Computed values

Sr2Ir4SnAs3 (P-4m2), 193Ir Mössbauer spectrum / r2SCAN / mean isomer shift against Ir metal -0.50 mm/s
AgMg3Zn8 (R3m, No. 160) / r2SCAN / unscreened plasma energy of free electrons 5.94 eV / lowest plasmon 11.82 eV / plasmonic quality −ε1/ε2 at 633 nm 0.53 / sunlight absorbed by an opaque piece 25 % / daylight through a 10 nm film 10 % / width of hyperbolic range 0.00 eV
PPtTm (P-6m2, No. 187) / r2SCAN / plasma frequency 4.49 eV / rms Fermi velocity 6.51 ×10⁵ m/s / resistivity times mean free path 17.0 ×10⁻¹⁶ Ω m² / lowest plasma frequency 4.42 eV / highest plasma frequency 4.61 eV / resistivity times mean free path along best axis 14.6 ×10⁻¹⁶ Ω m²
AsBaO6Pd (P312, No. 149) / r2SCAN / elastic constant (C11) 198 GPa / elastic constant (C12) 111 GPa / elastic constant (C13) 60.4 GPa / elastic constant (C33) 135 GPa / elastic constant (C44) 35.0 GPa / elastic constant (C15) -20.8 GPa
Cr4MnV3 (P4/mmm, No. 123) / r2SCAN / site moments (Mn) -3.20 μB
EuPaN2 (R-3m) / r2SCAN / energy of formation -1.68 eV per atom
CuS2O6F2 (copper(II) fluorosulfate) (P-1, No. 2) / r2SCAN+rVV10 / bulk modulus 24 GPa
Al3GaSr4 (Pmm2, No. 25) / r2SCAN / reflectance (450 nm) 42 % / reflectance (550 nm) 45 % / reflectance (633 nm) 46 % / reflectance (650 nm) 46 %